Calculated properties

formula & symmetry & system & functional & remark & result \\
\hline
polar o-phase (Pca21) ZrO$_{2}$ (111) film with 6 layers of metal ions and vacuum on both sides & - & polarization ∥ c, OH⁻ on +P and H⁺ on −P, 1 of each per 46 Å² cell, with 2 Gd_Zr and 1 O vacancy, dopants placed mid-slab & r2SCAN on r2SCAN+rVV10 geometries & not checked against measurements; the doped film is only metastable & dopant formation energy with bixbyite Gd$_{2}$O$_{3}$ as source and monoclinic ZrO$_{2}$ as sink 0.171 eV per Gd \\
4H-SiC(0001):H & - & reaction SiH4(g) + H* → SiH3* + H2(g) (exchange with a surface group; the molecule's Si atom gives one of its own H atoms to the leaving group, and takes the surface's) at a surface Si atom, 0.98 nm² supercell & HSE06-D3(BJ)//r2SCAN+rVV10 & not checked against measurements; the path's product lies well above the lowest & ΔE$_{rxn}$ from the separated reactants to the separated products 1.66 eV; reaction energy to the adsorbed product state, referenced to the separated reactants, before desorption 1.60 eV; E$_{des}$ (product) 0.06 eV \\
a free-standing (011) film of 8 cation layers cut from polar orthorhombic (Pca21) HfO2 & - & polar axis c, 1×2 cell, with 1 × (O²⁻ added on the positive face and O²⁻ taken off on the negative face) per 74 Å² cell & r2SCAN on r2SCAN+rVV10 geometries & not checked against measurements; the bare film is only metastable & energy of the modified slab minus that of the bare slab, per pair of charges added to the faces -1.455 eV \\
titanium silicide TiSi$_{2}$ & Cmcm & bromine interstitial defect (Br$_{i}$), lowest-energy site, Br kicks out Si and occupies its site, Br coordinated by 6 Ti and 7 Si, host Si displaced off-lattice, Br referenced to gas-phase Br$_{2}$ & RPBE on rescaled r2SCAN geometries & not checked against measurements; the lowest interstitial has a host atom off its site, which may take a high barrier to reach & dissolution energy neglecting zero-point vibrations 7.24 eV; heat of solution with the ZPE correction calculated in r2SCAN 7.26 eV \\
Mg-doped wurtzite ZnS with Mg on 33.3% of cation sites & - & 0 GPa, Zn$_{32}$Mg$_{16}$S$_{48}$ quasirandom supercell, single configuration, one polar domain & r2SCAN+rVV10 & not checked against measurements & e$_{33}$ 0.37 C/m²; e$_{31}$ -0.21 C/m²; e$_{15}$ -0.17 C/m²; piezoelectric stress constant e$_{31}$,f of a clamped thin film -0.35 C/m² \\
aqueous cleavage of the Ge-H bond of GeH3-H by F⁻ with NH4⁺ & - & explicit solvation by 3 extra waters, 1 molar etchant in preassociated form, direct channel, not via an adduct & DLPNO-CCSD(T)/CBS//B3LYP-D4 plus ωB97M-V/SMD solvation & this method missed its lab check; ωB97M-V's barriers for Ge and SiGe are far above those from measured etch rates & activation free energy at 25 °C (largest rise from the reactants or any earlier minimum) 163.1 kJ/mol; log10 of the Eyring rate constant per bond (s⁻¹) at 25 °C and 1 M preassociated etchant -15.8 \\
θ-Al$_{2}$O$_{3}$ & - & gallium replacing aluminum paired with silicon replacing aluminum (Ga$_{Al}$–Si$_{Al}$), charge 0, spin 1/2, on the Al site with 4 O at a mean 1.77 Å and the Al site with 4 O at a mean 1.77 Å, about C1 symmetry, nucleus: O with 1 Si at 1.66 Å, 1 Al at 1.80 Å and 1 Ga at 1.95 Å, 1.66 Å from the atom with the most spin & HSE06 & this charge is never the stable one & local p-channel spin population (PAW-sphere projection) 0.094 electrons \\
diamond-cubic Ge & Fd$\bar{3}$m & carbon on a lattice site paired with a germanium vacancy (C$_{Ge}$–V$_{Ge}$), at the measured lattice, charge -2, spin 1, about Cs symmetry, nucleus: Ge with 4 Ge at 2.46 to 2.49 Å, 7.11 Å from the atom with the most spin, mean of 2 alike & HSE06 & the isotropic part lacks core polarization & isotropic ⁷³Ge hyperfine constant -5.09 MHz; anisotropic ⁷³Ge hyperfine coupling constant b (A∥ = a + 2b) -1.11 MHz \\